Calculated properties

## CdSMoO₆, two-dimensional crystal
DFT-r2SCAN results
E_vac − E_CBM: 5.81 eV

## Hf2PtS5Se, sheet, +2% uniaxial strain in its plane, at right angles to a shortest lattice vector, other dimensions held
DFT-PBE results
remark: doubtful
E_vac − E_CBM: 4.85 eV

## Bi₃SbTe₆, two-dimensional crystal, under an in-plane biaxial strain of +2%
DFT-PBE results
E_vac − E_CBM: 4.62 eV

## GeSb₂S₄, two-dimensional crystal, under an in-plane biaxial strain of +0.5%
vdW-DF-cx results
remark: doubtful
E_vac − E_CBM: 5.96 eV

## gallium monoselenide (GaSe), two-dimensional crystal, under an in-plane biaxial strain of +1%
HSE06@PBE results
E_vac − E_CBM: 3.49 eV

## In₃Se₂S, two-dimensional crystal, under an in-plane biaxial strain of +0.5%
DFT-PBEsol results
remark: doubtful
E_vac − E_CBM: 4.54 eV

## moly disulfide (MoS₂), two-dimensional crystal
SCAN results
E_vac − E_CBM: 4.42 eV

## GeSe, sheet
DFT-PBEsol results
E_vac − E_CBM: 3.41 eV

## GeBiSbTe₄, two-dimensional crystal
rSCAN results
remark: doubtful
E_vac − E_CBM: 4.90 eV

## Hf₃S₅Se, two-dimensional crystal
optB86b-vdW results
E_vac − E_CBM: 5.21 eV

## Bi3In2GaSe6Te3, sheet
DFT-PBE results
remark: doubtful
E_vac − E_CBM: 4.12 eV

## In₂Sb₄Te₉, two-dimensional crystal
DFT-PBEsol results
E_vac − E_CBM: 4.76 eV